First-principles data

Calculations on a Σ3(111) Fe boundary containing both B and Mo solutes with our DFT code (PBE) yield a solute segregation energy ΔE_seg of -1.19 eV per solute, a solute embrittlement potency (EP) of -0.531 eV per solute and a GB expansion of 0.961 angstrom.
With DFT-PBE, we obtain for a Σ7(213̄0) ruthenium bicrystal with two B impurity atoms at the interface a solute segregation energy ΔE_seg of -1.92 eV per solute, a solute embrittlement potency (EP) of -0.201 eV per solute, an energy of segregation of the least tightly bound solute of -1.82 eV and a GB expansion of 0.435 angstrom.
Calculations on a Σ3(111) Fe boundary containing both Ta and Ti solutes with our DFT code (PBE) yield a solute segregation energy ΔE_seg of -0.635 eV per solute and a GB expansion of 1.40 angstrom.
With our DFT code (PBE), we obtain for the Hf-doped Co Σ5(310) grain boundary a solute segregation energy ΔE_seg of -1.51 eV per solute, an energy of segregation of the least tightly bound solute of -1.51 eV and a GB expansion of 1.03 angstrom.
With VASP (PBEsol), we obtain for the Hf-doped Cu Σ5(310) grain boundary a solute segregation energy ΔE_seg of -1.53 eV per solute, a solute embrittlement potency (EP) of -1.43 eV per solute, an energy of segregation of the least tightly bound solute of -1.53 eV and a GB expansion of 1.10 angstrom.
Calculations on Ru Σ7(21-30) with B and Y with our DFT code (PBE) yield a solute segregation energy ΔE_seg of -2.44 eV per solute and a GB expansion of 1.14 angstrom.
With DFT-PBE, we obtain for the Σ5(100) twist GB in Ni with co-segregated B and Bi a solute segregation energy ΔE_seg of -1.40 eV per solute, a solute embrittlement potency (EP) of 0.593 eV per solute and an energy of segregation of the least tightly bound solute of -1.07 eV.
Calculations on the Y-doped Cu Σ5(310) grain boundary with DFT-PBE yield a solute segregation energy ΔE_seg of -2.18 eV per solute, a solute embrittlement potency (EP) of -0.614 eV per solute, an energy of segregation of the least tightly bound solute of -2.18 eV and a GB expansion of 1.34 angstrom.
Calculations on Ta Σ3(111) with Cu with our DFT code (PBE) yield a solute segregation energy ΔE_seg of -1.63 eV per solute, a solute embrittlement potency (EP) of -0.150 eV per solute, an energy of segregation of the least tightly bound solute of -1.63 eV and a GB expansion of 0.495 angstrom.
Calculations on Nb Σ3(111) with B with VASP (PBEsol) yield a solute segregation energy ΔE_seg of -1.31 eV per solute, a solute embrittlement potency (EP) of -1.04 eV per solute, an energy of segregation of the least tightly bound solute of -1.31 eV and a GB expansion of 0.374 angstrom.